{"compound": "thermal atomic layer deposition of ruthenium on Ru(0001) with (ethylbenzene)(1,3-butadiene)ruthenium (EBBDRu) followed by CH3CH2I and then H2", "system": "doses: 10 Pa for 2 s then 100 Pa for 10 s then 100 Pa for 10 s, with 5 s purges, PhEt: ethylbenzene", "method": "a mean-field microkinetic model on optB88-vdW//rev-vdW-DF2 (worse than guessing on published processes)", "remark": "this model missed its lab check; the precursor already loosens a ligand as it lands; the model has no sink for the precursor's carbon, so any that stays limits growth; self-limited growth, with solid C favoured", "net growth per cycle (GPC) of Ru at 400 °C [atoms/nm²]": 1.0}